DFT results

- HgMnO3 (R-3), neutral point defect Vac_O, 40-atom cell: PBEsol+DMFT largest lasting moment of a d shell in the paramagnet 3.085 μB, largest instantaneous moment of a d shell 3.291 μB
- CrNbCN(11-20) slab (R3m), 4.6 Å film: HSE12s (remark: doubtful) work function 4.12 eV